Calculations on the reaction HfCl4 → HfCl3* + Cl* at a full inhibitor layer of CF3COOH (bound by CF3COOH → C2O2F3* + ½ H2; 6.3 per nm²) on bare ruthenium(0001) (1.57 nm² slab cell, gas phase at 10 Pa) with transition-state theory on r²SCAN+rVV10 (remark: not checked against measurements; the inhibitors move aside, over an unknown barrier; with estimated vibrations) yield a log10 of the prefactor of the reaction from the adsorbed state in s⁻¹ (250 °C) of 12.0 and a log10 of the rate constant of the reaction from the adsorbed state in s⁻¹ (250 °C) of -8.6.